{"compound": "monoclinic HfO2", "space_group": "P21/c", "system": "C on O's site next to Ta on Hf's site, charge +3, on the O site with 3 Hf at 2.04 to 2.14 Å", "method": "DFT-r2SCAN", "remark": "such values missed their lab check, which had only other elements", "initial-state Hf 4f binding-energy shift from the perfect crystal (one atom 3.1 Å from the defect's centre) [eV]": 0.93, "initial-state Hf 4f binding-energy shift from the perfect crystal (one atom 3.2 Å from the defect's centre) [eV]": 0.79, "initial-state Hf 4f binding-energy shift from the perfect crystal (one atom 3.3 Å from the defect's centre) [eV]": 0.39, "initial-state Hf 4f binding-energy shift from the perfect crystal (one atom 4.2 Å from the defect's centre) [eV]": 0.58}